Calculated properties

compound & space group & system & functional & remark & result \\
\hline
SiMe2(NMe2)2 adsorbed on amorphous Si3N4 with 4.3 NH2 and 4.3 NH per nm² & - & coverage 0.86 × 10¹⁴ cm⁻², molecular state & ωB97M-V//r²SCAN+rVV10 & not checked against measurements; one small patch, and a learned potential made the glass; the surface is metastable, as it has a lower form & E$_{ads}$ (negative for stable adsorption) -0.87 eV \\
methylated amorphous SiO2 (a model of SiOCH), with 2.8 Si-CH3 and 1.4 OH per nm² & - & tetrakis(dimethylamido)hafnium adsorbed on a full inhibitor layer of bis(dimethylamino)dimethylsilane (bound by SiMe2(NMe2)2 + H* → SiC4H12N* + C2H7N; 0.7 per nm²), 1.45 nm² cell & r²SCAN+rVV10 & not checked against measurements; one patch of a glass that a learned potential made; the slab may have a lower form & adsorption energy for molecular (undissociated) adsorption, negative if favourable -0.82 eV \\
gas-phase dissociative electron attachment e⁻ + MoCp(OMe) → MoCp + OCH3⁻ & - & - & B2GP-PLYP-D3(BJ)//ωB97X-D3(BJ) & not checked against measurements & thermochemical threshold at 0 K 3.63 eV \\
Mo growth on Mo(110) by thermal ALD, half-cycle A: MoO$_{2}$I$_{2}$, half-cycle B: CH$_{3}$OH & - & doses: 10 Pa for 2 s then 100 Pa for 10 s, with 5 s purges & a mean-field microkinetic model on rev-vdW-DF2 (worse than guessing on published processes) & this model missed its lab check; saturation is unsure, as dense layers rebuild the surface; no growth of Mo, with solid MoO2 favoured; that may be false, as this functional puts deposition too far uphill & net Mo GPC at 400 °C 0.00 atoms/nm² \\
diamond cubic Si & Fd-3m & Ge on Si's site next to interstitial N, charge 0, spin 1/2, about Cs symmetry, nucleus: Si with 4 Si at 2.33 to 2.36 Å, 3.73 Å from the atom with the most spin, mean of 2 alike & r²SCAN on HSE06 geometries & - & Voronoi atomic spin population ρ 0.030 electrons \\
Ni2Si & Pnma & randomly placed Si vacancies, 6.2 per 100 lattice sites, or 19% of the Si sites & GGA-PBEsol & - & density of states at the Fermi level 0.51 states/(eV atom) \\
the reaction cyclo[CH2CH2CH2CHCH]* → cyclo[CH2CH2CHCHCH]* + H* on Al/Rh-terminated RhAl(110) & - & - & RPBE//rev-vdW-DF2 & not checked against measurements & Δ$_{r}$E for separately adsorbed species 0.26 eV \\
melt-quenched amorphous InGaZnO$_{4}$ (quench rate 3 K/ps) & - & H atom (neighbours Zn at 1.64 Å (which has 3 O), In at 2.17 Å (5 O); nearest O at 2.58 and 2.75 Å) at an O vacancy holding one H (charge 0; as H on metal; the missing O was bonded to 2 In, 1 Ga and 1 Zn; nearest metals Zn at 1.9 Å, Ga at 1.9 Å, In at 2.0 Å, In at 2.4 Å and Zn at 3.2 Å) & r²SCAN & a learned potential made the glass; it may ionize in a larger cell; this form is never the stable one in HSE06 & local s spin magnetization inside the PAW sphere 0.049 electrons \\
benzotriazole adsorbed on bare NiSi(010), in the setting Pnma, whose b is the shortest axis & - & coverage 0.89 × 10¹⁴ cm⁻², molecular state & vdW-DF2 & the thin slab distorts; the surface is metastable, as it has a lower form & shortest N(adsorbate)-Si(surface) bond length 1.82 Å \\
Ca and Hf co-doped wurtzite GaN (12.5% and 12.5% of cation sites, respectively) & - & zero pressure, single Ga$_{36}$Ca$_{6}$Hf$_{6}$N$_{48}$ SQS realization, uniform (no nucleation or domain walls) switching through the layered hexagonal structure & GGA-PBEsol & the same calculation in r2SCAN+rVV10 missed its lab check; real films switch at far lower fields & homogeneous-switching coercive field from the path's steepest slope, forward 22.7 MV/cm; theoretical intrinsic coercivity from the steepest slope of the polarization-reversal path, backward 22.9 MV/cm \\
a-HfO$_{2}$ with a surface OH coverage of 6.7 per nm² & - & reaction [C6H6N]* + Ru(EtCp)2 → EtCp* + [C6H6N]Ru(EtCp) (Ru(EtCp)2 = bis(ethylcyclopentadienyl)ruthenium) at a full inhibitor layer of aniline (bound by aniline + OH* → C6H6N* + H2O; 4.2 per nm²), 1.19 nm² periodic slab model & HSE06-D3(BJ)//r²SCAN+rVV10 & not checked against measurements; from a constrained structure, not a true saddle; one patch of a glass that a learned potential made & E$_{TS}$ relative to the separated reactants 5.26 eV; activation barrier from the adsorbed state 6.10 eV \\
P42/nmc tetragonal Hf$_{0.5}$Zr$_{0.5}$O$_{2}$, Cr on 18.8% of cation sites, compensating O vacancies on 4.69% of O sites & - & fully relaxed, single Hf$_{13}$Zr$_{13}$Cr$_{6}$O$_{61}$ SQS & HSE & not checked against measurements; the tetragonal cell is distorted, and is tetragonal only on average & shortest axis of the pseudocubic unit cell 5.045 Å; b$_{pc}$ (a$_{pc}$ ≤ b$_{pc}$ ≤ c$_{pc}$) 5.053 Å; largest pseudocubic lattice parameter 5.187 Å \\